Calculations on LuAu4 (No. 87) with DFT (r2SCAN) yield a magnetic moment of 0.0 μB per atom. Calculations on CaCu4Zn2 (No. 139) with DFT (r2SCAN) yield a magnetic moment of 0.0 μB per atom. Calculations on aragonite-type NdBO3 with DFT (r2SCAN) (remark: 4f moments left out) yield a magnetic moment of 0.0 μB per atom. Calculations on Hf2WRe2Os (No. 123) with DFT (r2SCAN) yield a magnetic moment of 0.0 μB per atom. Calculations on Al3AsSeS2 (No. 6) with DFT (r2SCAN) yield a magnetic moment of 0.0 μB per atom. With DFT (r2SCAN), we obtain for Zr3Al2 (No. 136) (remark: the magnetic order is undecided) a magnetic moment of 0.1 μB per atom. Calculations on Mg7Si3O13 (No. 218) with r²SCAN+rVV10 yield a magnetic moment of 0.0 μB per atom. Calculations on Sn2(BF4)Cl3 (No. 157) with vdW-DF2 yield a magnetic moment of 0.0 μB per atom. Calculations on Na2LiAlF6 (No. 15) with r²SCAN+rVV10 yield a magnetic moment of 0.0 μB per atom. Calculations on Hg3Te2F2 (No. 199) with r²SCAN+rVV10 yield a magnetic moment of 0.0 μB per atom. Calculations on PbBrF (Pnma) with r²SCAN+rVV10 yield a magnetic moment of 0.0 μB per atom. With DFT (r2SCAN), we obtain for Sc2Cr3O12 (No. 60) a magnetic moment of 0.0 μB per atom. With r²SCAN+rVV10, we obtain for Ca2Sb (I4/mmm) a magnetic moment of 0.0 μB per atom. With DFT (r2SCAN), we obtain for Nb2MoOs (Fm-3m) a magnetic moment of 0.0 μB per atom. Calculations on Y3O4Br (No. 63) with r²SCAN+rVV10 yield a magnetic moment of 0.0 μB per atom. Calculations on Li2TiO3 (Imm2) with hybrid DFT (HSE06) yield a magnetic moment of 0.0 μB per atom. Calculations on CaSiO2(OH)2 (No. 43) with r²SCAN+rVV10 yield a magnetic moment of 0.0 μB per atom. With r²SCAN+rVV10, we obtain for NaAlSiO4 (P21) a magnetic moment of 0.0 μB per atom. With optB86b-vdW, we obtain for KNH2 (P21/m) a magnetic moment of 0.0 μB per atom. With r²SCAN+rVV10, we obtain for SrInPO4 (No. 62) a magnetic moment of 0.0 μB per atom. With rev-vdW-DF2, we obtain for BiHf4Te3 (P-6m2) a magnetic moment of 0.0 μB per atom. With DFT (r2SCAN), we obtain for La2CuSi3 (No. 187) a magnetic moment of 0.0 μB per atom. Calculations on LiCu2P2 (No. 139) with DFT-PBE yield a magnetic moment of 0.0 μB per atom. Calculations on NaHgBi (F-43m) with DFT (r2SCAN) yield a magnetic moment of 0.0 μB per atom. With DFT (r2SCAN), we obtain for RbHS (No. 129) a magnetic moment of 0.0 μB per atom. With DFT (r2SCAN), we obtain for MoB (Pnma) a magnetic moment of 0.0 μB per atom. With r²SCAN+rVV10, we obtain for TlPb2S2Cl (No. 67) a magnetic moment of 0.0 μB per atom. Calculations on K2CdGe2F12 (No. 82) with DFT (r2SCAN) yield a magnetic moment of 0.0 μB per atom. With DFT (r2SCAN), we obtain for PdH (No. 156) a magnetic moment of 0.0 μB per atom. With DFT (r2SCAN), we obtain for RhPtBe2 (No. 123) a magnetic moment of 0.0 μB per atom. Calculations on Li3NiMnO5 (No. 5) with r²SCAN+U yield a magnetic moment of 0.0 μB per atom. With r²SCAN+rVV10, we obtain for GeI2 (No. 186) a magnetic moment of 0.0 μB per atom.